DFT results

- Cs2AgBiBr6 (space group I4/mmm), Te-for-Br substitution, 1 in every 18 substituted: MACE-MPA-0 (machine-learned potential) substitution energy E_sub 2.16 eV
- ZrPdAg (space group P4/nmm), Mo-for-Zr substitution, 1 in every 8 substituted: SevenNet-l3i5 (machine-learned potential) substitution energy E_sub 1.34 eV
- ZnTe (space group F-43m), Sn substituting for Zn, 1 in 16: r2SCAN+rVV10 substitution energy E_sub 1.96 eV
- In3Ga5N8 (space group Cm), Zn substituting for In (site 2 of 3), 1 in 6: r²SCAN substitution energy E_sub 1.25 eV
- Sn2OF5 (space group C2/m), P substituting for O, 1 in 4: PBEsol substitution energy E_sub 5.05 eV
- In4Ga3AlSe8 (space group P-42m), Cd-for-In substitution, 1 in every 8 substituted: r²SCAN substitution energy E_sub 0.59 eV
- Zn8SSe7 (space group P3m1), P substituting for Se (site 3 of 7), 1 in 21: LDA (remark: doubtful: it includes the strain energy of another functional's geometry) substitution energy E_sub 1.76 eV
- Zr6PtSb2 (space group P31m), Ga-for-Sb substitution, 1 in every 12 substituted: r²SCAN substitution energy E_sub 0.94 eV
- VW2 (space group I4/mmm), Sn-for-vanadium substitution, 1 in every 9 substituted: PBEsol substitution energy E_sub 2.31 eV
- CaLaRu2Sn2 (space group P4mm), Ga substituting for Sn (site 2 of 2), 1 in 8: HSE06 (remark: doubtful: it includes the strain energy of another functional's geometry) substitution energy E_sub 0.06 eV
- SrV2O6 (space group C2/m), Y substituting for Sr, 1 in 6: PBEsol substitution energy E_sub -1.17 eV
- FeGaGe (space group Fddd), Si substituting for Ge, 1 in 12: r²SCAN (remark: doubtful) substitution energy E_sub -0.16 eV